Computed values

ordered GeTe0.5Se0.25S0.25 (No. 42) was studied in r2SCAN+rVV10, where its lightness (L*) equals 84, its redness (a*) equals 1, its CIELAB b* (+ yellow, − blue) equals 0.00 and its CIELAB chroma C* equals 1.
Within r2SCAN meta-GGA, HfTiMnRh (No. 99) is found to have a lightness (L*) of 78, a redness (a*) of 1, a CIELAB b* (+ yellow, − blue) of -3 and a CIELAB chroma C* of 3.
Within r2SCAN meta-GGA, Y2NbPt4Ge3 (No. 115) is found to have a lightness (L*) of 74, a redness (a*) of -2, a CIELAB b* (+ yellow, − blue) of -3 and a CIELAB chroma C* of 3.
ScZrNi2Sb2 (I-42d) was studied in r2SCAN meta-GGA, where its lightness (L*) equals 73, its redness (a*) equals -3, its CIELAB b* (+ yellow, − blue) equals -1 and its CIELAB chroma C* equals 3.
Within r2SCAN meta-GGA, Sr2Rh2Cd (Immm) is found to have a lightness (L*) of 74, a redness (a*) of 1, a CIELAB b* (+ yellow, − blue) of 0.00 and a CIELAB chroma C* of 1.
BaAuSn2 (No. 63) was studied in r2SCAN meta-GGA, where its lightness (L*) equals 75, its redness (a*) equals -1, its CIELAB b* (+ yellow, − blue) equals -1 and its CIELAB chroma C* equals 1.
Within r2SCAN meta-GGA, ZrCu4Zn5 (P4/mmm) is found to have a lightness (L*) of 80, a redness (a*) of 12, a CIELAB b* (+ yellow, − blue) of 14 and a CIELAB chroma C* of 19.
Within r2SCAN meta-GGA, Ni7Si8 (P2/m) is found to have a lightness (L*) of 76, a redness (a*) of -1, a CIELAB b* (+ yellow, − blue) of 2 and a CIELAB chroma C* of 2.
RhPd3B2 (No. 6) was studied in r2SCAN meta-GGA, where its lightness (L*) equals 74, its redness (a*) equals 1, its CIELAB b* (+ yellow, − blue) equals 4 and its CIELAB chroma C* equals 5.
Within r2SCAN meta-GGA, Dy2Ni2Al (No. 71) is found to have a lightness (L*) of 79, a redness (a*) of 0.00, a CIELAB b* (+ yellow, − blue) of 2 and a CIELAB chroma C* of 2.
Mg3NiPt2 (No. 65) was studied in r2SCAN meta-GGA, where its lightness (L*) equals 83, its redness (a*) equals 0.00, its CIELAB b* (+ yellow, − blue) equals 1 and its CIELAB chroma C* equals 1.
CaRhGe2 (No. 63) was studied in r2SCAN meta-GGA, where its lightness (L*) equals 75, its redness (a*) equals 4, its CIELAB b* (+ yellow, − blue) equals 10 and its CIELAB chroma C* equals 11.
VMnRu2 (No. 225) was studied in r2SCAN meta-GGA, where its lightness (L*) equals 84, its redness (a*) equals -2, its CIELAB b* (+ yellow, − blue) equals -2 and its CIELAB chroma C* equals 2.
Sr3Au3Zn2 (No. 63) was studied in r2SCAN meta-GGA, where its lightness (L*) equals 82, its redness (a*) equals 0.00, its CIELAB b* (+ yellow, − blue) equals 2 and its CIELAB chroma C* equals 2.
La2Y2CBi2 (No. 139) was studied in r2SCAN+rVV10, where its lightness (L*) equals 66, its redness (a*) equals -3, its CIELAB b* (+ yellow, − blue) equals -3 and its CIELAB chroma C* equals 4.
Within r2SCAN meta-GGA, BaCePt2As2 (No. 164) is found to have a lightness (L*) of 69, a redness (a*) of 0.00, a CIELAB b* (+ yellow, − blue) of 8 and a CIELAB chroma C* of 8.